Computed values

DFT (r2SCAN) gives a (001) slab of Mg<sub>5</sub>In<sub>6</sub>Ga in #71 (13.5 Å thick) a surface energy σ of 0.63 J/m².
DFT (PBEsol) gives a Br atom occupying a S lattice site (Br<sub>S</sub>) (site 1 of 2) in Zr<sub>6</sub>B<sub>2</sub>CS<sub>3</sub> in #2 (1 out of 9) a ΔE<sub>sub</sub> of 1.72 eV.
DFT (r2SCAN) predicts that a (10-10) slab of Ca<sub>3</sub>IrAl<sub>3</sub>Si<sub>2</sub> in #189 (5.9 Å thick) has a mean nearest-neighbor separation of 2.751 Å, a film thickness (nucleus to nucleus) of 5.140 Å and a closest atom–atom distance of 2.620 Å.
DFT (r2SCAN) gives a Bi atom occupying a Ge lattice site (Bi<sub>Ge</sub>) (site 1 of 2) in hexagonal Pd<sub>2</sub>Ge in #189 (doped with 16.7% bismuth) a cell length a of 6.984 Å, a c-axis lattice parameter of 3.345 Å, an average distance from the dopant site to its 9 nearest neighbors of 2.733 Å and a lattice volume change on a per-atom basis of 4.388 %.
HSEsol predicts that a (10-10) slab of CuPd<sub>6</sub>AuSn<sub>4</sub> in #164 (3.9 Å thick) has a WF of 4.61 eV.
r2SCAN+D4 predicts that Hg3Zn12S3As2Se10 in Cm (far pair) has a calculated largest E<sub>g</sub> near the Fermi energy of 0.954 eV and a calculated HOMO-LUMO gap of 0.000 eV.
hybrid DFT (HSE06) predicts that a (100) slab of beta-TaNO in #14 (4.9 Å thick) has a VBM depth below vacuum of 7.38 eV.
DFT (r2SCAN) predicts that a neutral native Ag interstitial (Ag<sub>i</sub>) in Ca<sub>2</sub>AgTeO<sub>6</sub> in #1 (pure-element reservoirs, 30-atom supercell) (remark: doubtful: it includes the strain energy of another functional's geometry) has a formation energy of 0.69 eV.
DFT (PBEsol) gives Nb<sub>3</sub>SiN in #63 a cell volume per atom of 13.8 Å3/atom.
DFT (r2SCAN) predicts that Sc<sub>8</sub>BiSb<sub>3</sub>S<sub>4</sub> in #42 has a cell volume per atom of 22.1 Å3/atom.
DFT (PBEsol) predicts that a (010) slab of VAu in #11 (6.9 Å thick) has a WF of 4.32 eV.
r2SCAN+D3(BJ)-ATM gives a La atom occupying a Sr lattice site (La<sub>Sr</sub>) in SrYIr<sub>4</sub> in #216 (1 out of 4) a density of states within about 0.4 eV of the Fermi energy of 0.719 states/eV per atom.